{"compound": "Rb2NaNpF6", "space_group": "P-1, triclinic", "method": "r2SCAN meta-GGA", "Np local moment [μB]": 3.42}
{"compound": "VCo5Al4", "space_group": "P4/mmm, tetragonal", "method": "r2SCAN meta-GGA", "remark": "metallic, and in good metals electrons carry most of the heat", "Pugh's ductility index (B/G)": 1.66, "longitudinal sound velocity [km/s]": 7.11, "shear sound velocity [km/s]": 4.10, "average sound velocity [km/s]": 4.56, "Debye temperature (ΘD) [K]": 600, "minimum lattice thermal conductivity [W m-1 K-1]": 1.7}
{"compound": "Ba2PtZrO6", "space_group": "Fm-3m, cubic", "method": "r2SCAN meta-GGA", "Pugh's ductility index (B/G)": 1.80, "longitudinal sound velocity [km/s]": 6.21, "shear sound velocity [km/s]": 3.51, "average sound velocity [km/s]": 3.90, "Debye temperature (ΘD) [K]": 484, "minimum lattice thermal conductivity [W m-1 K-1]": 1.3}
{"compound": "K4Na2BiSb", "space_group": "P-6m2, hexagonal", "method": "r2SCAN+rVV10", "ΔE(VB1–VB2) [eV]": 0.00}
{"compound": "HfCuZn11", "space_group": "C2/m, monoclinic", "method": "r2SCAN meta-GGA", "bulk elastic modulus [GPa]": 113}
{"compound": "Bi4O4Se3", "space_group": "Amm2, orthorhombic", "method": "r2SCAN meta-GGA", "distance between the nearest bismuth and oxygen atoms [Å]": 2.25, "NN Se–Se separation [Å]": 2.44}
{"compound": "LaMoO4", "space_group": "C2/c, monoclinic", "method": "r2SCAN+U", "distance between the nearest molybdenum and oxygen atoms [Å]": 1.86, "distance between the nearest lanthanum and oxygen atoms [Å]": 2.43}
{"compound": "Pt2SnSb", "space_group": "P-6m2, hexagonal", "method": "r2SCAN meta-GGA", "position of the reflectivity dip [nm]": 640, "reflectance at the dip minimum [%]": 59}
{"compound": "NpSiH", "space_group": "Cmcm, orthorhombic", "method": "r2SCAN meta-GGA", "ε2^inter(0.5 eV)": 48, "ε2^inter(0.75 eV)": 35, "ε2^inter(1 eV)": 27, "ε2^inter(1.25 eV)": 21, "ε2^inter(1.5 eV)": 18, "ε2^inter(2 eV)": 15}
{"compound": "CoAl6Si2", "space_group": "P-62m", "method": "r2SCAN meta-GGA", "distance between the nearest cobalt and aluminum atoms [Å]": 2.43, "distance between the nearest aluminum and silicon atoms [Å]": 2.52}
{"compound": "HfCuAu", "space_group": "P4/mmm, tetragonal", "method": "r2SCAN meta-GGA", "shear elastic modulus [GPa]": 39.2, "E [GPa]": 109, "Poisson ratio": 0.39, "mass density [g/cc]": 14.6, "hydrostatic bulk modulus [GPa]": 159, "universal anisotropic index": 12}
{"compound": "Sc3Hf2Cu3", "space_group": "Immm, orthorhombic", "method": "r2SCAN meta-GGA", "reflectance at a wavelength of 450 nm [%]": 41, "reflectance at a wavelength of 550 nm [%]": 48, "reflectance at a wavelength of 633 nm [%]": 52, "reflectance at a wavelength of 650 nm [%]": 53}